First-principles data

threefold-coordinated Si with two C and one N neighbours and an unpaired dangling bond, near the nitrided SiO$_2$/4H-SiC(11$\bar{2}$0) interface, 0.6 Å into the 4H-SiC from interface 2, total charge 0, reaction: Si• + H2O → Si-OH + H
functional: r²SCAN
remark: one path at one site in one model; the bonds that change differ from those named; an end point may not be fully relaxed; the reactants have a lower arrangement; not checked against measurements
energy of the initial state relative to the neutral dangling bond alone and H2O in the gas: -0.20 eV